PF3 adsorbed on Al/Ni-terminated NiAl(110)
functional: rev-vdW-DF2
remark: this method missed its lab check
ΔE_ads (negative for stable adsorption): -1.03 eV
E_form (ref. HF(g), PH3(g), H2(g)): -2.43 eV

Cu_i in amorphous GeS2, charge q = -1, EF − E_VBM = Eg/2, mean of the per-cell minimum-energy sites
functional: r²SCAN
remark: not checked against measurements; a learned potential made the glass; the guest binds to a flaw of the glass in some cells
heat of solution relative to bulk Cu: -0.37 eV
formation energy with μ_Cu set to the energy of an isolated Cu atom: -4.26 eV

thermal ALD of Rh on Rh(111) from Rh(C2H4)2Cp, then H2O2, doses: 10 Pa for 2 s then 100 Pa for 10 s, with 5 s purges
functional: a mean-field microkinetic model on rev-vdW-DF2 (worse than guessing on published processes)
remark: this model missed its lab check; depends on steps whose barriers are unknown; the model has no sink for the precursor's carbon, so any that stays limits growth; self-limited growth
net number of Rh atoms deposited per unit area per cycle at 200 °C: 2.3 atoms/nm²
net number of Rh atoms deposited per unit area per cycle at 300 °C: 2.7 atoms/nm²
net number of Rh atoms deposited per unit area per cycle at 400 °C: 3.3 atoms/nm²

Ge-substituted wurtzite AlN (cation-site fraction 6.25%) with compensating cation vacancies (cation-site fraction 2.08%), zero pressure, single Al44Ge3N48 SQS realization, lowest switching path found with all atoms free to move independently, 48 f.u.
functional: LDA
remark: not checked against measurements
energy barrier to polarisation reversal, ΔEb: 81.8 meV per formula unit

the aqueous cleavage of the Si-O bond of Si(OSiH3)(OH)2-OSiH3 (a cluster model of SiO2) by NH3, 3 further explicit waters, etchant at 1 mol/L, an alternative to the lowest path found, associative path
functional: LC-ωPBE-D3(BJ)/SMD//B3LYP-D4
remark: this method missed its lab check
Δ‡G at 25 °C (greatest increase from the reactants or any preceding local minimum): 123.6 kJ mol⁻¹

amorphous SiO2 surface carrying 4.1 × 10¹⁴ OH/cm², band of the symmetric C-H stretch of CH3 bonded to Si (3 modes per cell) at the reacting site after the step O-H* + SiMe3Cl → O-SiMe3* + HCl, A_cell = 1.5 nm²
functional: r2SCAN+rVV10
remark: such values missed their lab check in r2SCAN+rVV10; one small patch, and a learned potential made the glass; the product may have lower forms
harmonic frequency ω of the band's lowest-frequency mode: 2994 cm^-1
harmonic wave number of the uppermost mode in the band: 3018 cm^-1

P2O5-SiO2 glass with an atomic ratio Si:P of 8:1 (model composition Si32P4O74), reaction Si-O + HF → Si-F + H-O of one molecule with one Si-O bond, single typical site: bond length 1.6 Å, Si under attack with 4 O neighbors, departing O with 2 Si neighbors and a bond angle of 156°
functional: r2SCAN+rVV10
remark: barely checked against measurements; the glass is a bond-switching model; probably about 0.2 eV too low, to judge by coupled cluster on molecules
transition-state energy relative to the gas-phase molecule and pristine glass: 1.18 eV
transition-state energy above the molecule's lowest state beside the bond: 1.71 eV

anatase TiO2 with 1 Ga for Ti and 1 Cl for O in 8 formula units, lowest arrangement found, stress-free, space group P1, the ideal anatase cell's axes a ≤ b
functional: PBEsol on r2SCAN+rVV10 geometries
remark: not checked against measurements
average Born effective charge of Cl along the a axis: -0.48 e
mean chlorine dynamical effective charge along the b axis: -2.51 e
average Born effective charge of Cl along the c axis: -1.09 e
average Born effective charge of O along the a axis: -3.04 e
mean oxygen dynamical effective charge along the b axis: -2.37 e
average Born effective charge of O along the c axis: -2.66 e